At the WC level, Cd2SSe (P-4m2) shows a ΔHf of -0.6 eV atom⁻¹.
According to DFT-HSE06, SrCu2O3 (#65) has a ΔHf of -1.2 eV atom⁻¹.
According to DFT-r2SCAN, In5N4Sb (#82) has a ΔHf of 0.1 eV atom⁻¹.
At the r²SCAN+D4 level, In3GaSe3S (#160) (remark: doubtful: it includes the strain energy of another functional's geometry) shows a ΔHf of -0.7 eV atom⁻¹.